DFT results

r2SCAN+rVV10 gives Y₄Bi₂Sb (I4̄2d) a shear modulus of 32.7 GPa, a Young's modulus of 84.0 GPa, a Poisson ratio of 0.29, a density of 7.38 g/cm³, a hydrostatic bulk modulus of 65.2 GPa and a universal anisotropy index of 0.29. r2SCAN predicts that ordered Hf₀.₅Zr₀.₅Al (P4/mmm) has a shear modulus of 65.9 GPa, a Young's modulus of 166 GPa, a Poisson ratio of 0.26, a density of 7.11 g/cm³, a hydrostatic bulk modulus of 113 GPa and a universal anisotropy index of 0.89. r2SCAN predicts that SrAlSbO5 (C2/c) has a shear modulus of 37.7 GPa, a Young's modulus of 103 GPa, a Poisson ratio of 0.36, a density of 5.02 g/cm³, a hydrostatic bulk modulus of 120 GPa and a universal anisotropy index of 34. r2SCAN+rVV10 predicts that Ba₂GeBiAs (P2₁/m) has a shear modulus of 9.5 GPa, a Young's modulus of 25.6 GPa, a Poisson ratio of 0.35, a density of 5.78 g/cm³, a hydrostatic bulk modulus of 26.1 GPa and a universal anisotropy index of 1.0.